Simulation summary

an N dangling bond (backed by two Ga and one Al) with Se in place of the N near the interface of SiO2 on the polar faces of Al0.25Ga0.75N, 1.1 Å into the Al0.25Ga0.75N from interface 2, the N face, (000-1), of Al0.25Ga0.75N against SiO2 | HISS (remark: one site in one model; the same calculation in HSE06 missed its lab check) | defect transition level (+1/0) above E_V of Al0.25Ga0.75N 0.41 eV
an Al vacancy near the interface of Si3N4 on the polar faces of Al0.25Ga0.75N, 3.9 Å into the Al0.25Ga0.75N from interface 2, the N face, (000-1), of Al0.25Ga0.75N against Si3N4, at a site bonded to 4 N | HISS (remark: one site in one model; a nearby site is lower; a lower state of another sort isn't counted; the defect moves or rebonds away from this site; not converged with the cell's size; the same calculation in HSE06 missed its lab check) | defect transition level (-2/-3) above E_V of Al0.25Ga0.75N 2.92 eV
an Al vacancy near the interface of Al2O3 on Al0.25Ga0.75N(0001), 4.1 Å into the Al0.25Ga0.75N from interface 2, the N face, (000-1), of Al0.25Ga0.75N against Al2O3, at a site bonded to 4 N | HISS (remark: one site in one model; a metastable level in HSE06; the defect moves or rebonds away from this site; the same calculation in HSE06 missed its lab check) | defect transition level (+3/+2) above E_V of Al0.25Ga0.75N 1.40 eV